Calculated properties

Formula  Case  Method  Remark  Result
mono-H-terminated Si(111), one H per top-layer Si  etch step (*Si)2Si(OH)2 + H2O(g) + H2O(g) → (*Si)Si(OH)3 + *SiH + H2O(g) (H2O breaking the Si-Si back bond, with a second H2O as the proton's relay; once the site has reacted with 1 H2O), 1.15 nm² slab cell  HSE06-D3(BJ)//r2SCAN+rVV10 with a ωB97M-V cluster correction  r2SCAN+rVV10 missed its lab check on barriers; a higher saddle may lie on the way; other bonds change too  ΔE‡ from an intermediate 1.89 eV; E_TS relative to the separated reactants 0.56 eV; barrier for the reverse step, starting from an intermediate 1.72 eV
amorphous HfO₂ with 6.7×10¹⁴ F atoms/cm²  ligand transfer F* + Si(CH3)4 → CH3* + SiF(CH3)3, which hands CH3 to a top Hf atom (originally bonded to 5 F and 1 O), 1.19 nm² slab cell  rev-vdW-DF2//r2SCAN+rVV10  r2SCAN+rVV10 missed its lab check on barriers; one patch of a glass that a learned potential made; the surface is metastable, as it has a lower form  ΔE‡ relative to the adsorbed state 1.96 eV; E_TS relative to the separated reactants 1.44 eV; reverse barrier from the adsorbed products 1.01 eV; max_(i<j) (E_j − E_i) along the reaction path, including desorption 1.96 eV